{"compound": "an In dangling bond (backed by two P and one O) with added Cl near the interface of HfO2 on In-terminated InP(001)", "system": "1.0 Å into the InP from interface 2, the lower cation-terminated (001) face of InP against HfO2", "method": "TASK", "remark": "one site in one model; shallow levels aren't counted; a lower structure may be missing; the passivant also bonds to other atoms", "stable charge with the Fermi level at the VBM of InP [e]": 2, "stable charge with the Fermi level at the CBM of InP [e]": 0.00}